DFT results

the reaction Mo((CH3)3CN)2(N(CH3)2)2* → Mo((CH3)3CN)2(CH3NCH2)(N(CH3)2)* + H* on Si-terminated hexagonal MoSi2(10-11) by harmonic transition-state theory on rev-vdW-DF2 (remark: this method missed its lab check on barriers; further bonds break past the saddle) => log10 of the forward rate constant in s⁻¹ at 200 °C 3.4, log10 of the forward rate constant in s⁻¹ at 300 °C 5.1, log10 of the forward rate constant in s⁻¹ at 400 °C 6.3, log10 kb (s⁻¹ per site, unit coverages) at 300 °C -1.4, log10 γ at 300 °C, γ = reaction probability per gas-surface collision -0.1
Cl in place of one Si atom 4.4 Å below the Co/Si-terminated CoSi(100) surface by rev-vdW-DF2 (remark: this method missed its lab check on pure metals; the clean slab may be magnetic; run without spin, though it may be magnetic) => E_f(Cl_Si) vs. HCl(g) − 0.5 H₂(g) and solid Si 4.76 eV
bare α-Al2O3(0001), C atom (in C5H5; bonded to H and 2 C, and to Al of the surface) of reacted ZrCp(NMe2)3 (split into C6H18N3Zr (on Al and O) and C5H5 (on Al)), coverage 0.73 per nm² by HSE06 ΔSCF on r2SCAN+rVV10 geometries (remark: its lab check passed, but had no case like this; other products may be lower) => C 1s XPS binding energy referred to the vacuum level of the surface before adsorption and calibrated to a single measured peak 288.24 eV
a-InGaZnO (In:Ga:Zn = 1:3:2), O atom (neighbours Ga at 1.84 Å (which has 4 O), Ga at 1.88 Å (5 O), In at 2.17 Å (5 O)), non-defective cell, melt-quench realization 7 by r2SCAN ΔSCF (remark: not checked against measurements; a learned potential made the glass) => O 1s core-level shift (CLS) from the mean O binding energy in the pristine film 0.29 eV
gas-phase reaction GaMe3(OMe2) → GaMe3 + Me2O by a collision-limit estimate on ωB97M-V//PBE0-D3(BJ) (remark: not checked against measurements) => log10 of an upper bound on the high-pressure rate constant in s⁻¹ at 200 °C 12.0, log10 of an upper bound on the high-pressure rate constant in s⁻¹ at 300 °C 13.0
hydroxylated monoclinic HfO₂(1̄11) surface (2.3 terminal OH/nm², 2.3 bridging OH/nm²), C atom (bonded to 2 H and 2 C; one of 2 alike) of intact adsorbed butanal, adsorption density 0.76 nm⁻² by r2SCAN on r2SCAN+rVV10 geometries (remark: a bond of the surface opens) => Bader charge on C in the ground state 0.04 e, Bader charge of C with the core hole (hole charge included) -1.09 e, increase in the adsorbate's Bader electron population with the core hole (an overestimate of the charge transfer) 0.16, CLS_max − CLS_min for C 1s over like atoms (initial state) 0.16 eV
bare Mo(110), N atom (bonded to N, and to 3 Mo of the surface; one of 2 alike) of intact adsorbed N2, coverage 0.89 per nm² by r2SCAN ΔSCF on r2SCAN+rVV10 geometries => N 1s binding energy (referenced to the Fermi level, calibrated to one measured line) 398.35 eV
amorphous indium-zinc oxide (1:3 In:Zn), O atom (bonded to 1 In and 3 Zn at 1.95 to 2.19 Å), non-defective cell, melt-quench realization 1 by r2SCAN (remark: such values missed their lab check; a learned potential made the glass) => ¹⁷O NMR quadrupolar coupling parameter C_Q 3.14 MHz, ηQ 0.47
gas-phase reaction SnMe3(SiH3) → SnMe2(SiH3) + Me by a collision-limit estimate on r2SCAN-D4//PBE0-D3(BJ) (remark: not checked against measurements) => log10 of an upper bound on the high-pressure rate constant in s⁻¹ at 200 °C -9.7, log10 of an upper bound on the high-pressure rate constant in s⁻¹ at 300 °C -4.8, log10 of an upper bound on the high-pressure rate constant in s⁻¹ at 400 °C -1.3
intermetallic AuAl₂ (space group Fm3̄m), V_Al–H complex, hydrogen with 1 Au and 1 Al in its coordination shell by PBEsol on rescaled r2SCAN geometries (remark: not checked against measurements) => binding energy Eb between the vacancy and the H interstitial (zero-point vibrations omitted, positive if binding is favourable) 0.76 eV, energy released when the vacancy captures an interstitial H atom (positive if exothermic, with r²SCAN zero-point correction) 0.78 eV
(110) face of silicon in which every outermost atom carries one hydrogen atom, reaction aniline → NHPh* + H* (by N-H scission, opening one of the surface's Si-Si bonds), at a gas pressure of 10 Pa, in a 1.25 nm² simulation cell by transition-state theory on HSE06-D3(BJ)//r2SCAN+rVV10 (remark: r2SCAN+rVV10 missed its lab check on sticking probabilities; the product can fall back, so it assumes a further step that takes 1 s) => log10 of the net rate per site in s⁻¹ at 150 °C, ignoring competing reactions -12.8, log10 of the net rate per site in s⁻¹ at 250 °C, ignoring competing reactions -12.6, log10 of the net rate per site in s⁻¹ at 350 °C, ignoring competing reactions -12.7, log10 of the net rate per site in s⁻¹ at 450 °C, ignoring competing reactions -12.8
Σ27 (115)[1-10] symmetric tilt grain boundary in fcc Cu by RPBE (remark: not checked against measurements; may depend on the cell's size) => W_sep 2.17 J/m²